First-principles data

At the transition-state theory on rev-vdW-DF2//r2SCAN+rVV10 level, butyl(dimethylamino)dimethylsilane adsorbed on a-HfO<sub>2</sub> slab with 6.7 surface OH per nm² (in-plane cell area 1.19 nm², pressure of the gas 10 Pa) (remark: not checked against measurements; crowded by its periodic images; one patch of a glass that a learned potential made) shows a log10 of the equilibrium fractional coverage by the intact molecule at 250 °C, ignoring reactions of -6.8. At the LAK on r2SCAN geometries level, an O atom (bonded to 3 In and 1 Ga; 2.90 Å from the defect) at an O vacancy holding one H (charge -1; as H on metal; the missing O was bonded to 1 In, 2 Ga and 1 Zn; nearest metals Ga at 1.8 Å, Ga at 2.1 Å, In at 2.3 Å, Zn at 2.4 Å and In at 3.7 Å) in amorphous InGaZnO4 (remark: such values missed their lab check; a learned potential made the glass; metals trap two of the electrons, and in HSE06 such forms are almost never as stable as charge +1) shows a ¹⁷O quadrupolar coupling constant C_Q of -3.61 MHz. According to r2SCAN molecular dynamics, one impact of a neutral 25 eV Ar atom on initially clean buckled-dimer Si(100)-p(2×2) with 10.2 Cl atoms added per nm² (incidence ⊥ surface, Cl 1.95 Å off the incident axis at depth 1.1 Å, Si 1.75 Å off it at depth 4.3 Å, slab T = 0 K, depth from the top host atom (+ below, − above)) (remark: one trajectory, not a mean) has a rise in potential energy 39.2 fs into the simulation of 2.88 eV, a rise in potential energy 46.1 fs into the simulation of 3.70 eV, a rise in potential energy 68.2 fs into the simulation of 13.86 eV, a rise in potential energy 76.8 fs into the simulation of 14.38 eV, a rise in potential energy 233.4 fs into the simulation of 14.52 eV and a rise in potential energy 380.4 fs into the simulation of 10.46 eV. At the HSE06 on r2SCAN+rVV10 geometries level, cubic (zinc blende) GaN with 6.25 cation% substitutional Be and compensating N vacancies (2.08% of N sites) (stress-free, Ga<sub>45</sub>Be<sub>3</sub>N<sub>47</sub> SQS supercell, one configuration) (remark: not checked against measurements) shows an energy relative to the wurtzite phase of 0.3 meV per formula unit. According to transition-state theory on CCSD(T)//PBE0-D3(BJ), the gas-phase reaction SiCl3(NHEt) → SiHCl3 + HN=CHMe (remark: not checked against measurements) has a log10 of the high-pressure-limit rate constant in s⁻¹ at 200 °C of -21.2, a log10 of the high-pressure-limit rate constant in s⁻¹ at 300 °C of -15.3 and a log10 of the high-pressure-limit rate constant in s⁻¹ at 400 °C of -11.1. At the RPBE-D3//r2SCAN+rVV10 level, AlMe2Cl adsorbed on α-cristobalite SiO2(101) with 4.9 NH2 per nm² (associative (non-dissociative) adsorption at 0.61 nm⁻²) (remark: not checked against measurements; the surface is metastable, as it has a lower form) shows an adsorption energy with respect to 1/2 (AlMe2Cl)2(g) of -1.05 eV. According to r2SCAN-D4//ωB97X-D3(BJ), gaseous GeMe(vinyl) (name: methyl(vinyl)germanium) (remark: not checked against measurements) has a vertical ionization energy of 8.14 eV, an AIE of 7.69 eV, an electron affinity (vertical) of 0.80 eV, an EA (adiabatic) of 0.97 eV and an E(neutral) − E(anion) at the anion's equilibrium geometry of 1.04 eV. According to ωB97M(2)//PBE0-D3(BJ), the gas-phase reaction TiCl2(NH2)2 → TiCl(NH2)2 + Cl has a BDE at 298 K of 414.8 kJ mol⁻¹. At the r2SCAN+rVV10 level, the reaction HexSH → SH* + C6H13* (HexSH = hexanethiol) on bare TiN(100) (1.16 nm² cell) (remark: crowded by its periodic images) shows a d<sub>TS</sub>(C–S) of the bond cleaved in the reaction of 2.60 Å and a lower limit of the transition-state imaginary frequency of 209 1/cm. According to r2SCAN-D4//ωB97X-D3(BJ), the gas-phase EI fragmentation pathway SO<sub>2</sub>Cl + e⁻ → SOCl + O⁺ + 2e⁻ (remark: not checked against measurements) has a thermochemical threshold at 0 K of 17.53 eV. At the ωB97M-V/SMD//B3LYP-D4 level, the aqueous oxidation of the Si-H bond of Si(SiH3)3-H (a cluster model of silicon) by H2O2 with HF (3 more explicit waters, c(etchant) = 1 mol/L, etchant preassembled, oxidation in one step) (remark: this method missed its lab check; probably too high, as this functional overestimates saddles with a long O-O bond) shows an electronic energy of the transition state relative to the separated reactants (Si-O forms, H-O forms, Si-H breaks, O-O breaks and 4 H transfers) of 124.3 kJ/mol. According to LAK on r2SCAN geometries, Si<sub>3</sub>Ge in the P-4m2 structure with 6.25% substitution of Ge by As (7.5×10²⁰ cm⁻³) (atomically ordered alloy, neutral dopants on a regular lattice, r2SCAN cell of the dopant-free crystal, SOC off) (remark: not checked against measurements) has a Fermi level position above the conduction band edge of the undoped host in the rigid-band approximation (RBA) at the same electron count of 0.365 eV and a density of states at E<sub>F</sub> with the host bands unperturbed and E<sub>F</sub> shifted to give the same electron concentration of 4.4e+21 per eV per cm³. According to a collision-limit estimate on PBE0-D3(BJ) with Lindemann falloff, the gas-phase reaction Al(CH3)ClF → Al(CH3)F + Cl (remark: not checked against measurements) has a log₁₀ k<sub>ub</sub> (s⁻¹), upper bound at T = 300 °C and p(N<sub>2</sub>) = 100 Pa of -27.8. According to r2SCAN-D4//ωB97X-D3(BJ), the gas-phase dissociative ionization e⁻ + SiH3(NHtBu) → SiH2(NHtBu) + H⁺ + 2 e⁻ (remark: not checked against measurements) has a thermochemical threshold at 0 K of 17.21 eV. At the PBEsol level, trinickel silicide in Pm-3m (remark: not checked against measurements; uses lower magnetic states in which it wasn't relaxed) shows a Schottky disorder energy per formula unit, well-separated vacancies of 7.04 eV, an energy to form two complementary antisites, unbound and far apart of 2.37 eV, a formation energy of an Ni Frenkel pair (isolated vacancy and interstitial) of 5.16 eV and a formation energy of an Si Frenkel pair (isolated vacancy and interstitial) of 6.73 eV. At the DD-RSH-CAM level, W at the In position in ZB indium arsenide (remark: a further charge may be stable; this method missed its lab check) shows a highest stable charge state of 1 e and a minimum stable charge state of 0.00 e.